DFT results

When an O atom (bonded to 1 Mg at 2.09 Å, 2 Zr at 2.12 to 2.22 Å and 1 Hf at 2.12 Å; bonded to the added Mg; 3.8 Å into the orthorhombic Hf0.5Zr0.5O2 from the electrode's outer plane that the polarization points towards) at Mg on Hf's site (3.0 Å into the orthorhombic Hf0.5Zr0.5O2 from the electrode's outer plane that the polarization points towards) in a stack of orthorhombic Hf0.5Zr0.5O2 between TiN(111) electrodes with 5.6 more O per nm² is calculated with DFT (r2SCAN) (remark: one small model of the interface; the oxide has a head-to-head domain wall), the oxygen net charge from Bader partitioning of the ground-state density is -1.43 e and the screening charge (electrons gained) on the core-hole atom in bands within roughly 1 eV of E_F is 0.00.
When the F(i)–La(Hf) pair in monoclinic hafnium(IV) oxide (space group No. 14) (charge -2) is calculated with DFT (r2SCAN), the net Bader charge of one oxygen atom located 3.0 Å from the centre of the defect is -1.36 e, the net Bader charge of one oxygen atom located 3.1 Å from the centre of the defect is -1.35 e, the net Bader charge of one hafnium atom located 3.2 Å from the centre of the defect is 2.66 e, the net Bader charge of one oxygen atom located 3.3 Å from the centre of the defect is -1.33 e, the net Bader charge of one oxygen atom located 3.4 Å from the centre of the defect is -1.33 e and the O Bader charge (mean of 2 atoms, 3.6 Å from defect centre) is -1.35 e.
When an O atom (in C4H10AlO4; bonded to 2 O) of the adsorbed product of the step O-AlMe(OiPr)* + O3 → O-Al(OiPr)(OOOMe)* (earlier: AlMe2(OiPr) monomer binds at O-H and loses Me as CH4) on hydroxylated α-Al2O3(0001), with 15.3 bridging OH per nm² (coverage 0.73 per nm²) is calculated with r²SCAN on r²SCAN+rVV10 geometries (remark: the product may have lower forms; less sure, as electrons probably drifted into a level that the hole pulls down), the QTAIM charge of O in the presence of the core hole, including the hole's charge is 0.00 e and the adsorbate Bader electron gain in the core-hole state (overstates charge transfer) is 0.10.
When Mo on Ti's site in rutile TiO2 (space group P42/mnm) (charge +2) is calculated with DFT (r2SCAN), the O Bader charge (mean of 2 atoms, 1.8 Å from defect centre) is -1.08 e, the net Bader charge of one oxygen atom located 1.9 Å from the centre of the defect is -1.10 e, the O Bader charge (mean of 3 atoms, 2.0 Å from defect centre) is -1.14 e, the Ti Bader charge (mean of 2 atoms, 3.0 Å from defect centre) is 2.33 e, the O Bader charge (mean of 2 atoms, 3.4 Å from defect centre) is -1.17 e and the O Bader charge (mean of 2 atoms, 3.5 Å from defect centre) is -1.16 e.
When a surface O atom (bonded to H and 3 Y; 0.2 Å above the adsorbate-free surface's top heavy atom) beside reacted EtSH (split into C2H5S (on Y) and H (on O)) on adsorbate-free Y2O3(111) in the bixbyite structure (coverage 0.52 per nm²) is calculated with r²SCAN on r²SCAN+rVV10 geometries (remark: other products may be lower), the atoms-in-molecules (AIM) charge on O in the ground state is -1.43 e and the QTAIM charge of O in the presence of the core hole, including the hole's charge is -0.86 e.
We ran DFT (r2SCAN) on decohesion at a (100) layer of interstitial oxygen atoms in titanium(III) nitride (space group No. 225) (2.79 O per nm² or 1 per 4 primitive cells of the plane, neutral cell, cut between atomic planes 2.12 Å apart, with Ti and N outermost on both sides, with O on the relaxed surface after cleaving) and found that its Bader charge on O is -0.90 e, its shortest O-Ti interatomic distance is 1.628 Å and its O height above the topmost host atom is 1.63 Å.
When the H(i)–Hf(Zr) pair in monoclinic zirconium(IV) oxide (charge +1) is calculated with DFT (r2SCAN), the Bader charge of one O atom 3.6 Å from the defect center (higher value of the 2 types at that distance) is -1.30 e, the net Bader charge of one oxygen atom located 4.5 Å from the centre of the defect is -1.35 e and the net Bader charge of one oxygen atom located 5.3 Å from the centre of the defect is -1.35 e.
We ran DFT (r2SCAN) on an O atom (bonded to 2 Hf at 1.89 to 2.12 Å and 1 Ta at 2.22 Å; 3.1 Å from the defect's centre; 2.0 Å into the monoclinic HfO2(001) from the electrode's outer plane) at Cl on O's site (2.2 Å into the monoclinic HfO2(001) from the electrode's outer plane) in a stack of monoclinic HfO2(001) film with TaN(001) top and bottom electrodes (remark: one small model of the interface; the stack has a lower, rebuilt form) and found that its oxygen net charge from Bader partitioning of the ground-state density is -1.30 e and its screening charge (electrons gained) on the core-hole atom in bands within roughly 1 eV of E_F is 0.01.
We ran r²SCAN on r²SCAN+rVV10 geometries on a surface O atom (bonded to 2 La, and to Mo of the adsorbate; 1.0 Å above the adsorbate-free surface's top heavy atom) beside intact adsorbed MoF6 on adsorbate-free hexagonal La2O3(0001) (coverage 0.83 per nm²) (remark: partly dissociated, with a bond stretched by over 18%; at best metastable, as a reacted form is lower; a bond of the surface opens; a little less sure, as it converged slowly) and found that its QTAIM charge of O in the presence of the core hole, including the hole's charge is -0.64 e.
We ran DFT (r2SCAN) on the Ti(Ga)–In(Ga) pair in beta-gallium sesquioxide (space group No. 12) (charge +1, on the Ga site with 6 O at 1.94 to 2.07 Å) and found that its net Bader charge of one oxygen atom located 1.3 Å from the centre of the defect is -1.23 e, its net Bader charge of one oxygen atom located 1.5 Å from the centre of the defect is -1.30 e, its net Bader charge of one oxygen atom located 2.4 Å from the centre of the defect is -1.26 e, its net Bader charge of one oxygen atom located 2.5 Å from the centre of the defect is -1.30 e, its O Bader charge (mean of 2 atoms, 2.6 Å from defect centre) is -1.29 e and its net Bader charge of one gallium atom located 3.0 Å from the centre of the defect is 1.92 e.
When the In(Zn)–Ag(Zn) pair in B4 zinc monoxide (charge 0, atom: O with 2 Zn at 1.94 Å, 1 In at 2.03 Å and 1 Ag at 2.37 Å, 2.0 Å from the defect) is calculated with DFT (r2SCAN), the QTAIM atomic charge of O in the ground state is -1.24 e and the change in O Bader charge relative to the perfect crystal is 0.03 e.
When Pd(Ge) in tetragonal germanium(IV) oxide (charge 0, atom: O with 2 Ge at 1.86 to 1.89 Å and 1 Pd at 1.96 Å, 2.0 Å from the defect) is calculated with DFT (r2SCAN), the QTAIM atomic charge of O in the ground state is -1.12 e and the change in O Bader charge relative to the perfect crystal is 0.17 e.